Calculated properties

LAK on r²SCAN geometries predicts that a Zn atom (neighbours O at 1.98, 2.00, 2.03, 2.10 and 2.40 Å; nearest metal Ga at 2.88 Å; 4.21 Å from the defect) at an O vacancy holding two H (charge +1; as two H on metals; the missing O was bonded to 2 In, 1 Ga and 1 Zn; nearest metals In at 2.1 Å, Zn at 2.2 Å, Ga at 2.3 Å, In at 2.7 Å and Zn at 3.1 Å) in amorphous InGaZnO4 (remark: a learned potential made the glass; the structure isn't a minimum in HSE06; the isotropic part lacks core polarization; this form is never the stable one in HSE06) has an isotropic ⁶⁷Zn hyperfine coupling of 11.5 MHz, a principal ⁶⁷Zn hyperfine value (smallest in size) of 8.9 MHz, a principal ⁶⁷Zn hyperfine value (middle in size) of 10.2 MHz and a principal ⁶⁷Zn hyperfine value (largest in size) of 15.3 MHz.
transition-state theory on rev-vdW-DF2//r²SCAN+rVV10 gives the etch step *RuO3 + *O → RuO4(g) (the Ru is an adatom, and takes O from the terrace) on Ru(0001) with 1.0 O per nm² on its terrace (1.01 nm² cell) (remark: not checked against measurements; a higher saddle may lie on the way; the products lie above the transition state; the saddle may be that of another motion) a log10 of the rate constant of crossing the barrier in s⁻¹ (25 °C) of -0.2, a log10 of the rate constant of crossing the barrier in s⁻¹ (250 °C) of 5.5 and a log10 of the rate constant of crossing the barrier in s⁻¹ (600 °C) of 8.6.
HSE predicts that the Ag interstitial (Ag_i) in α-quartz SiO2 (charge 0, spin 1/2, about C2 symmetry, nucleus: O with 2 Si at 1.62 Å, 4.57 Å from the atom with the most spin, mean of 2 alike) (remark: this charge is never the stable one) has a principal ¹⁷O hyperfine value (smallest in size) of -4.04 MHz, a principal ¹⁷O hyperfine value (middle in size) of -4.13 MHz, a principal ¹⁷O hyperfine value (largest in size) of -7.17 MHz and a core-polarization part of the isotropic ¹⁷O hyperfine coupling of 0.64 MHz.
r²SCAN+rVV10//rev-vdW-DF2 gives the reaction Mo(N(CH3)2)4* → Mo(N(CH3)2)3* + N(CH3)2* on Mo(110) precovered with 9.1 NH per nm² (1.75 nm² surface supercell) (remark: the same calculation in rev-vdW-DF2 missed its lab check on clean surfaces' barriers; the layer rearranges into a higher form than its reference, and a lower one may exist; the barrier may be too high, as the path starts above the reactants' lowest state) an activation barrier from the adsorbed reactant of 0.63 eV.